Computed values

Y2Co3RuP4 (C222)
functional: DFT (r2SCAN)
mean distance from Ru to its 4 nearest neighbours: 2.306 Å

orthorhombic Ca4Ru3IrGa2Si2 (No. 42)
functional: DFT (r2SCAN)
mean distance from Ru to its 4 nearest neighbours: 2.443 Å